DFT results

At the r2SCAN meta-GGA level, interstitial nitrogen near the interface between amorphous Al₂O₃ and the underlying amorphous InGa₃Zn₂O₈ (0.7 Å into the amorphous InGa3Zn2O8 from interface 2, bonded to 1 In + 2 O at charge +3, bonded to 1 Ga + 1 O + 2 Zn at charge -1) (remark: one site in one model; one charge is only metastable; the glass itself may hold the carrier; the same calculation in HSE06 missed its lab check) shows a (0/-1) charge transition level above the VBM of amorphous InGa₃Zn₂O₈ of 2.27 eV. At the r2SCAN meta-GGA level, oxygen-vacancy–nitrogen complex near the interface of an amorphous HfO₂ film on amorphous InGa₃Zn₂O₈ (in the amorphous HfO₂, 0.2 Å away from interface 1) (remark: one site in one model; the glass itself may hold the carrier; includes a wider rearrangement of the stack; the same calculation in HSE06 missed its lab check) shows a (+5/+4) charge transition level above the VBM of amorphous InGa₃Zn₂O₈ of 1.08 eV and a (+4/+3) charge transition level above the VBM of amorphous InGa₃Zn₂O₈ of 1.25 eV.